According to WC, HfSi2C3 in P3m1 has a mean atomic volume of 12 Å³ per atom.

According to MACE-MPA-0+D3(BJ) (machine-learned potential), InGa5Bi6 in P3m1 has a bulk modulus B_0 of 49 GPa.

At the DFT (PBEsol) level, Au3Ag4 in Immm shows an average DOS within approximately ±0.2 eV of the Fermi level of 0.239 states/eV per atom, a G_VRH of 34.53 GPa, an E_VRH of 95.85 GPa, a Poisson's ratio (Voigt–Reuss–Hill average) of 0.388, a longitudinal sound speed in the polycrystalline material of 3.612 km/s and a speed of sound (shear waves, polycrystal) of 1.545 km/s.

At the BEEF-vdW level, TiNbMoCu in F-43m shows a theoretical E_gap of 0.0 eV.

According to DFT (r2SCAN), CdZn3S4 in P-4m2 has a static ε_r of 9.

According to DFT (r2SCAN), zinc aluminum sulfide in P-42m (remark: without LO-TO splitting) has a highest Γ-point phonon frequency of 478 1/cm.

According to DFT (PBEsol), Li6AsSb in P-6m2 has a mean atomic volume of 18 Å³ per atom.

According to DFT (PBEsol), BaAuIn3 in I4mm (under biaxial strain of -2% in the (110) plane) (remark: without LO-TO splitting) has a highest Γ-point phonon frequency of 161 1/cm.

According to PET-MAD-S 1.6 (machine-learned potential), ZrCu3S4 in I-42m has a G_VRH of 13.78 GPa, an E_VRH of 39.15 GPa, an elastic stiffness constant C11 of 95.86 GPa, an elastic stiffness constant C12 of 78.05 GPa, an elastic stiffness constant C13 of 74.83 GPa and an elastic stiffness constant C33 of 91.75 GPa.

At the DFT (r2SCAN) level, ScHfTaO6 in P4_2nm (+4.5% axial strain in the [100] direction) shows a strain energy of 11.07 meV/atom and a tension-positive uniaxial stress of 6.812 GPa.

At the PBEsol+D3 level, RbKCaSnO4 in P2/m (under biaxial strain of -3% in the (001) plane) shows a strain energy of 18.31 meV/atom and a mean in-plane stress (negative in compression) of -6.847 GPa.

At the DFT (PBEsol) level, YLuTa2O8 in C2 shows a CBM effective mass of 1.44 mₑ.